Calculated properties

cubic Mg3NiO4 (Pm-3m, No. 221) by r²SCAN+U+rVV10 => V/N 9 Å^3/atom